{"compound": "NiCoSe2", "space_group": "P-4m2", "system": "double counting: fixed, kelvin: 600", "method": "PBEsol+DMFT at 600 K with a fixed double counting, paramagnetic", "paramagnet's gap by DMFT [eV]": 0.0, "mass enhancement by DMFT": 1.6, "electronic heat capacity coefficient γ by DMFT, per formula unit [mJ/(mol K²)]": 24.0, "paramagnet's largest lasting local moment along one axis by DMFT [μB]": 0.7, "largest instantaneous local moment along one axis by DMFT [μB]": 1.64}
{"compound": "orthorhombic Be2Al2O5", "space_group": "C222_1, orthorhombic", "method": "DFT-r2SCAN", "volume [Å³ per atom]": 8.0}
{"compound": "trigonal Li2BaS2", "space_group": "P-3m1, trigonal", "method": "r2SCAN+rVV10", "formation energy [eV per atom]": -1.84}
{"compound": "hexagonal Nb2In2Pb13S3", "space_group": "P-6m2, hexagonal", "method": "DFT-r2SCAN", "highest plasma frequency of any direction [eV]": 6.90, "root-mean-square Fermi velocity [10⁵ m/s]": 9.04, "resistivity times mean free path [10⁻¹⁶ Ω m²]": 14.9, "resistivity times mean free path, along the best axis [10⁻¹⁶ Ω m²]": 10.1, "spin polarisation of the current, negative for the minority spin [%]": 0.0}